With r2SCAN, we obtain for TiMo15 (Cmmm) a Ti 3d orbital occupancy per atom of 2.8, a barycentre of the filled part of the Ti 3d band referenced to the Fermi energy of -1.88 eV, a Mo 4d orbital occupancy per atom of 5.2 and a barycentre of the filled part of the Mo 4d band referenced to the Fermi energy of -2.82 eV.
With r2SCAN, we obtain for Hf5AlSn2 (I4/mcm) a Sn 5p orbital occupancy per atom of 3.0 and a barycentre of the filled part of the Sn 5p band referenced to the Fermi energy of -2.88 eV.
With r2SCAN, we obtain for ScHfNiSi2 (C2/m) a Si 3p orbital occupancy per atom of 3.1 and a barycentre of the filled part of the Si 3p band referenced to the Fermi energy of -3.44 eV.
Calculations on Ti6RhGa5 (Immm) with r2SCAN yield a Ga 4p orbital occupancy per atom of 2.5 and a barycentre of the filled part of the Ga 4p band referenced to the Fermi energy of -3.21 eV.
With r2SCAN+rVV10, we obtain for C4H4ClNOS (P21/c) a N 2p orbital occupancy per atom of 3.1, an occupied N 2p band center relative to the valence band maximum of -5.07 eV, a S 3p orbital occupancy per atom of 3.6, an occupied S 3p band center relative to the valence band maximum of -3.86 eV, a Cl 3p orbital occupancy per atom of 5.0 and an occupied Cl 3p band center relative to the valence band maximum of -3.83 eV.
Calculations on Na4CaCl6 (Cmcm) with r2SCAN yield a Cl 3p orbital occupancy per atom of 5.8 and an occupied Cl 3p band center relative to the valence band maximum of -1.08 eV.
Calculations on Zr3InB (Pm-3m) with r2SCAN yield a B 2p orbital occupancy per atom of 2.6 and a barycentre of the filled part of the B 2p band referenced to the Fermi energy of -2.35 eV.
Calculations on Ca5Au5Zn2 (C2/m) with r2SCAN yield an Au 5d orbital occupancy per atom of 9.8, a barycentre of the filled part of the Au 5d band referenced to the Fermi energy of -4.80 eV, a Zn 3d orbital occupancy per atom of 10 and a barycentre of the filled part of the Zn 3d band referenced to the Fermi energy of -7.77 eV.
With r2SCAN, we obtain for Sc3Zr2Al3 (Immm) a Sc 3d orbital occupancy per atom of 1.9, a barycentre of the filled part of the Sc 3d band referenced to the Fermi energy of -1.48 eV, a Zr 4d orbital occupancy per atom of 3.2, a barycentre of the filled part of the Zr 4d band referenced to the Fermi energy of -1.34 eV, an Al 3p orbital occupancy per atom of 2.5 and a barycentre of the filled part of the Al 3p band referenced to the Fermi energy of -2.22 eV.
Calculations on Sc3Fe (Pnma) with r2SCAN yield a Sc 3d orbital occupancy per atom of 1.9, a barycentre of the filled part of the Sc 3d band referenced to the Fermi energy of -1.24 eV, a Fe 3d orbital occupancy per atom of 6.9 and a barycentre of the filled part of the Fe 3d band referenced to the Fermi energy of -2.07 eV.
With r2SCAN+rVV10, we obtain for BiSc4Te3 (I4/mmm) a Te 5s orbital occupancy per atom of 1.7, a barycentre of the filled part of the Te 5s band referenced to the Fermi energy of -12.92 eV, a Te 5p orbital occupancy per atom of 4.7 and a barycentre of the filled part of the Te 5p band referenced to the Fermi energy of -4.63 eV.
With r2SCAN, we obtain for RhPd14Ga (Amm2) a Ga 4p orbital occupancy per atom of 2.0 and a barycentre of the filled part of the Ga 4p band referenced to the Fermi energy of -3.91 eV.
With r2SCAN, we obtain for Cu3GeO2(PO4)2 (P21/m) a P 3p orbital occupancy per atom of 1.1, an occupied P 3p band center relative to the valence band maximum of -6.14 eV, an O 2p orbital occupancy per atom of 5.1 and an occupied O 2p band center relative to the valence band maximum of -3.86 eV.
Calculations on C16H15F6N2P (P-1) with r2SCAN+rVV10 yield a N 2p orbital occupancy per atom of 3.0, an occupied N 2p band center relative to the valence band maximum of -6.20 eV, a F 2p orbital occupancy per atom of 5.6 and an occupied F 2p band center relative to the valence band maximum of -4.61 eV.
With r2SCAN+rVV10, we obtain for C22H28Cd2Cl2N4O6 (P-1) a C 2p orbital occupancy per atom of 2.7, an occupied C 2p band center relative to the valence band maximum of -4.79 eV, an O 2p orbital occupancy per atom of 4.8, an occupied O 2p band center relative to the valence band maximum of -3.49 eV, a Cl 3p orbital occupancy per atom of 5.7 and an occupied Cl 3p band center relative to the valence band maximum of -1.56 eV.
Calculations on Cu5Au4Zn2 (P2/m) with r2SCAN yield a Cu 3d orbital occupancy per atom of 9.8, a barycentre of the filled part of the Cu 3d band referenced to the Fermi energy of -2.64 eV, an Au 5d orbital occupancy per atom of 9.7, a barycentre of the filled part of the Au 5d band referenced to the Fermi energy of -5.10 eV, a Zn 3d orbital occupancy per atom of 10 and a barycentre of the filled part of the Zn 3d band referenced to the Fermi energy of -7.96 eV.
With r2SCAN, we obtain for Y6Pd2Al (Immm) an Y 4d orbital occupancy per atom of 2.0, a barycentre of the filled part of the Y 4d band referenced to the Fermi energy of -1.54 eV, a Pd 4d orbital occupancy per atom of 9.2, a barycentre of the filled part of the Pd 4d band referenced to the Fermi energy of -3.74 eV, an Al 3p orbital occupancy per atom of 2.5 and a barycentre of the filled part of the Al 3p band referenced to the Fermi energy of -1.72 eV.
Calculations on Y2NbRu5B2 (P4/mbm) with r2SCAN yield an Y 4d orbital occupancy per atom of 2.1, a barycentre of the filled part of the Y 4d band referenced to the Fermi energy of -2.42 eV, a Nb 4d orbital occupancy per atom of 4.0, a barycentre of the filled part of the Nb 4d band referenced to the Fermi energy of -2.57 eV, a Ru 4d orbital occupancy per atom of 7.3 and a barycentre of the filled part of the Ru 4d band referenced to the Fermi energy of -2.27 eV.
Calculations on skutterudite NdPt4Ge12 with r2SCAN yield a Nd 5d orbital occupancy per atom of 2.1, a barycentre of the filled part of the Nd 5d band referenced to the Fermi energy of -2.70 eV, a Pt 5d orbital occupancy per atom of 8.9, a barycentre of the filled part of the Pt 5d band referenced to the Fermi energy of -3.91 eV, a Ge 4s orbital occupancy per atom of 1.5 and a barycentre of the filled part of the Ge 4s band referenced to the Fermi energy of -8.27 eV.
Calculations on Sr3Ag9Zn2 (Immm) with r2SCAN yield an Ag 4d orbital occupancy per atom of 9.9, a barycentre of the filled part of the Ag 4d band referenced to the Fermi energy of -4.96 eV, a Zn 3d orbital occupancy per atom of 10 and a barycentre of the filled part of the Zn 3d band referenced to the Fermi energy of -7.61 eV.
Calculations on Y3AgGa3 (C2/m) with r2SCAN yield a Ga 4p orbital occupancy per atom of 2.5 and a barycentre of the filled part of the Ga 4p band referenced to the Fermi energy of -1.98 eV.
With r2SCAN, we obtain for K3PaSn2O6 (P-3m1) a K 3p orbital occupancy per atom of 6.0, an occupied K 3p band center relative to the valence band maximum of -12.99 eV, a Pa 6d orbital occupancy per atom of 1.7, an occupied Pa 6d band center relative to the valence band maximum of -3.43 eV, a Pa 5f orbital occupancy per atom of 1.5 and an occupied Pa 5f band center relative to the valence band maximum of -2.47 eV.
Calculations on Sc4CSeS2 (P2/m) with r2SCAN yield a Sc 3d orbital occupancy per atom of 1.8, a barycentre of the filled part of the Sc 3d band referenced to the Fermi energy of -3.44 eV, a C 2p orbital occupancy per atom of 3.5, a barycentre of the filled part of the C 2p band referenced to the Fermi energy of -2.61 eV, a Se 4p orbital occupancy per atom of 4.7 and a barycentre of the filled part of the Se 4p band referenced to the Fermi energy of -5.01 eV.
With r2SCAN, we obtain for Sc5Ni4Rh (P4/mmm) a Sc 3d orbital occupancy per atom of 1.9, a barycentre of the filled part of the Sc 3d band referenced to the Fermi energy of -2.30 eV, a Ni 3d orbital occupancy per atom of 8.9, a barycentre of the filled part of the Ni 3d band referenced to the Fermi energy of -2.11 eV, a Rh 4d orbital occupancy per atom of 8.4 and a barycentre of the filled part of the Rh 4d band referenced to the Fermi energy of -2.92 eV.